DFT results

crystal & system & method & remark & average in-plane normal stress (positive in tension) [GPa] & applied in-plane strain ε_∥ (biaxial, tensile > 0) [%] \\
\hline
Sr-site-substituted SrTiO3 in the perovskite structure (4 Ca per 8 f.u.) & one quasi-random cell, (001) film clamped to the lattice of SrVO3, space group Pm & r2SCAN+rVV10 & not checked against measurements; for one orientation of the dopants & -3.4 & -1.27 \\